Within one-shot HSE06 on r2SCAN+rVV10 orbitals and geometries, a freestanding HfO2 membrane with (100) faces and 8 cation layers, derived from the tetragonal P42/nmc polymorph (clean surfaces, biaxial strain ε = -3%, indices of the 3.6 × 3.6 × 5.2 Å bulk cell) (remark: not checked against measurements) is found to have an energy of the equally strained parent crystal relative to the unstrained bulk monoclinic (P21/c) phase of 226.7 meV per cation.

an isolated slab with 6 metal-atom layers built from bulk ferroelectric Pca21 ZrO2 in the (010) orientation (biaxially strained by +3%, bare surfaces, polar axis [001]) was studied in r2SCAN+rVV10 (remark: not checked against measurements), where its energy of the equally strained parent crystal relative to the unstrained bulk monoclinic (P21/c) phase equals 101.2 meV per cation.